Calculated properties

## hexagonal Zr₃Ir₂RhGa₃ in P6̄2m, (101̄0) face, thickness t = 18.6 Å
HSE06 hybrid DFT results
work function: 4.11 eV

## monoclinic Ag₄Cu₃ in C2/m, (110) face, thickness t = 10.9 Å
r2SCAN meta-GGA results
work function: 4.25 eV

## tetragonal Hf₄IrAs in P4/mcc, (101) face, thickness t = 6.3 Å
MS-PBEl results
remark: doubtful: the differences between the cells may be largely numerical noise or rounding
work function: 3.64 eV

## monoclinic Zr₂Ta₃Si₄ in P2₁/c, (010) face, thickness t = 10.2 Å
vdW-DF3-opt1 results
work function: 3.87 eV

## orthorhombic Ba₂CuO₃ in Immm, (100) face, thickness t = 5.6 Å
r2SCAN+rVV10 results
work function: 2.99 eV

## RhTeCl, neutral Cl-on-Te antisite in a sheet, supercell size: 36 atoms
DFT (PBEsol) results
remark: doubtful
work function: 4.42 eV

## FePd2Au in P4/mmm, (110) surface, 7.8 Å film
BLYP results
work function: 4.42 eV

## cubic CaLaPdAu in F4̄3m, (110) face, thickness t = 12.7 Å
rMS-RPBEl results
work function: 2.50 eV

## tetragonal Y₃Ru₂Zn in P4/mmm, (110) face, thickness t = 4.8 Å
HSE06 hybrid DFT results
work function: 3.13 eV

## tetragonal Zr₂Co₂Au in P4/mbm, (100) face, thickness t = 3.4 Å
r2SCAN meta-GGA results
work function: 3.87 eV

## Bi2Pd in Fm-3m, (110) surface, 11.9 Å film
DFT-LDA results
work function: 4.30 eV

## rhombohedral La₂RuSi in R3m, (112̄0) face, thickness t = 6.3 Å
r2SCAN+SOC results
work function: 2.94 eV

## V2Sn in I4/mmm, (101) surface, 12.1 Å film
HSE12 results
work function: 3.40 eV

## Np2NSb in R-3m, (11-20) surface, 10.0 Å film
DFT (PBEsol) results
work function: 3.05 eV

## tetragonal Zr₂MoAu in P4/mmm, (110) face, thickness t = 9.6 Å
r2SCAN meta-GGA results
work function: 4.15 eV

## tetragonal U₂Ir₂In in P4/mbm, (100) face, thickness t = 3.8 Å
TM results
work function: 3.24 eV

## ScNi, (110) film, about 9 Å thick
DFT (PBEsol) results
work function: 3.52 eV

## SrCu, (11-20) film, thickness t ≈ 8 Å
optB88-vdW results
work function: 2.93 eV

## tetragonal BaPtGa in P4/nmm, (100) face, thickness t = 9.3 Å
rev-vdW-DF2 results
work function: 3.02 eV

## monoclinic Zr₂Nb₂C₃ in C2/m, (001) face, thickness t = 16.0 Å
MS-PBEl results
work function: 3.44 eV

## hexagonal La₃Pt₂NiIn₃ in P6̄2m, (101̄0) face, thickness t = 13.1 Å
HSE06 hybrid DFT results
work function: 2.75 eV

## tetragonal Hf₄CoBi₂ in I4/mcm, (100) face, thickness t = 10.9 Å
r2SCAN meta-GGA results
work function: 4.27 eV

## monoclinic FeCo₄Ge in C2/m, (110) face, thickness t = 12.6 Å
r2SCAN meta-GGA results
work function: 4.25 eV

## hexagonal Co₂AsTe₂ in P6₃/mmc, sheet, 2 monolayers
HSE03 results
remark: doubtful
work function: 4.99 eV

## ordered GeS₀.₂₅Se₀.₇₅, substitutional B impurity at the Ge site (site 3 of 4) in a sheet, sublattice concentration 1/16
DFT-LDA results
work function: 3.91 eV

## LaNi₂Ga, (10-10) film, thickness t ≈ 11 Å (ordered-cell indices)
vdW-DF2 results
work function: 3.08 eV

## rhombohedral CaScBi₂ in R3̄m, (101̄0) face, thickness t = 12.2 Å
r2SCAN meta-GGA results
work function: 3.21 eV

## Sr₂NiCu, (10-10) film, ~7 Å thick, indexed on the ordered crystal's axes, outermost Cu replaced by Ag
HSE06 hybrid DFT results
work function: 2.76 eV

## Mg4Au2In in R-3m, (10-11) surface, 4.0 Å film
r2SCAN+SOC results
work function: 3.22 eV

## Hf₂IrPd, (001) film, ~9 Å thick, indexed on the ordered crystal's axes, outermost Ir replaced by Rh
r2SCAN meta-GGA results
work function: 4.11 eV

## HfNb3C2N2 in Cm, (010) surface, 7.7 Å film
DFT (PBEsol) results
work function: 4.02 eV

## trigonal Mg₂Y₃In in P3̄m1, (112̄0) face, thickness t = 10.6 Å
HSE06 hybrid DFT results
work function: 3.67 eV